Crystal & Space group & Functional & Result \\
\hline
monoclinic C$_{10}$H$_{8}$CaO$_{11}$Zn & P2/c, #13 & r2SCAN + spin-orbit coupling & valence-band spin splitting Δ$_{v}$ 0.00 meV; VB spin-splitting coefficient α 0.00 eV Å; conduction-band spin splitting 0.00 meV; k-linear conduction-band spin-splitting coefficient 0.00 eV Å \\
W4Mo3 & I4/mmm & r²SCAN & unscreened free-carrier plasma energy ħω_p 7.39 eV; first (lowest) plasmon energy 10.65 eV; solar absorptance of an opaque sample 36 %; luminous transmittance of a 10 nm thick film 16 %; spectral width of the indefinite-permittivity range 0.00 eV; average interband ε₂ between 800 and 2500 nm 21 \\
rhombohedral Ra$_{4}$NiRe$_{2}$O$_{12}$ & R$\bar{3}$m, #166 & HSE & largest sphere-integrated Ni moment magnitude 1.76 Bohr magnetons \\
orthorhombic BaIn$_{4}$Te$_{7}$ & Pmn2$_{1}$, #31 & r2SCAN+rVV10 shifted to the HSE06 gap & refractive index at 589 nm for light polarized along a 3.75; refractive index along the b axis at 589 nm 3.47; refractive index for 589 nm light polarised parallel to the c-axis 3.24 \\